Simulation summary

Compound; Case; Functional; Remark; Result
underdense amorphous InGaZnO₄ of density 4.75 g/cm³; "Ga atom (bonded to 5 O; to 4 O without the defect; 3.38 Å from the defect) at interstitial H (charge -1; as H on metal; nearest metals In at 1.7 Å, Zn at 3.2 Å, Ga at 3.4 Å, Ga at 3.7 Å and Zn at 3.8 Å)"; HSE06 on r²SCAN geometries; "such values missed their lab check; a learned potential made the glass; usually not the lowest form at this charge"; gallium-71 quadrupolar coupling C_Q 30.7 MHz
amorphous Ga2O3; "Ga atom (bonded to 5 O; 3.50 Å from the defect) at interstitial H (charge +1; as a hydroxyl; nearest metals Ga at 2.5 Å, Ga at 2.7 Å, Ga at 2.8 Å, Ga at 2.8 Å and Ga at 2.8 Å)"; LAK on r²SCAN geometries; "such values missed their lab check; a learned potential made the glass"; gallium-71 quadrupolar coupling C_Q 15.9 MHz
amorphous In-Ga-Zn-O (In:Ga:Zn = 2:2:1); "Ga atom (neighbours O at 1.86, 1.88, 1.89, 2.02 and 2.08 Å; nearest metal Ga at 3.03 Å; 2.83 Å from the defect) at interstitial H (charge +1; as a hydroxyl; nearest metals Ga at 2.5 Å, In at 2.7 Å, Ga at 2.8 Å, Zn at 2.8 Å and In at 2.9 Å)"; HSE06 on r²SCAN geometries; "such values missed their lab check; a learned potential made the glass"; "gallium-71 quadrupolar coupling C_Q -20.2 MHz; asymmetry η_Q of the quadrupole coupling tensor 0.86"
amorphous In-Ga-Zn-O (In:Ga:Zn = 4:2:3); "Ga atom (bonded to 4 O; 2.42 Å from the defect) at an O vacancy (charge +2; the missing O was bonded to 1 In, 1 Ga and 1 Zn; nearest metals Zn at 2.1 Å, Ga at 2.4 Å, In at 2.5 Å, In at 3.0 Å and Zn at 3.0 Å)"; LAK on r²SCAN geometries; "such values missed their lab check; a learned potential made the glass"; gallium-71 quadrupolar coupling C_Q 31.0 MHz